DFT results

[r2SCAN meta-GGA] orthorhombic aluminum tin oxide (Al2SnO4) (space group Ama2): magnetic moment = 0.00 μB per atom
[r²SCAN+rVV10] orthorhombic Dy3S2Cl5 (space group Pnma): shear modulus = 24 GPa, Young's modulus = 63 GPa
[the study of a defect (r²SCAN+rVV10, against HSE06's band edges)] triclinic silver phosphide (AgP15) (space group P-1), molybdenum on the phosphorus site (Mo_P): defect's formation energy in mid-gap, under the growth that favours it = 4.15 eV
[r²SCAN+rVV10] hexagonal intermetallic BaCu (space group P6_3/mmc): shear modulus = 7 GPa, Young's modulus = 20 GPa